Simulation summary

At the DFT (r2SCAN) level, Ti4Pt4In2BiSb (I-4) shows an atomic volume of 20.1 Å³/atom.

According to PET-OMat-S (machine-learned potential), tetragonal ordered In0.25Ga0.25Al0.5N (P-42m, no. 111) (at p = 2.5 GPa) has an atomic volume of 12.0 Å³/atom.